With r2SCAN+rVV10, we obtain for KGeBrF2 (P21/m) a magnetic moment of 0.0 μB per atom.
With r2SCAN meta-GGA, we obtain for orthorhombic Ni1 P3 Si4 (#25) a magnetic moment of 0.0 μB per atom.
With r2SCAN meta-GGA, we obtain for PuCo6Ni6B6 (R-3m) a magnetic moment of 0.1 μB per atom.
With r2SCAN+rVV10, we obtain for trigonal ordered Ga<sub>0.5</sub>Al<sub>0.5</sub>N (#156) a magnetic moment of 0.0 μB per atom.
With r2SCAN meta-GGA, we obtain for rhombohedral Mg1 N2 Ta1 (#166) a magnetic moment of 0.0 μB per atom.
With r2SCAN meta-GGA, we obtain for In2Si3B2O10 (Fdd2) a magnetic moment of 0.0 μB per atom.
With r2SCAN meta-GGA, we obtain for triclinic Li4 Mo1 O5 (#2) a magnetic moment of 0.0 μB per atom.
Calculations on cubic Ag1 Zn2 (#227) with r2SCAN meta-GGA yield a magnetic moment of 0.0 μB per atom.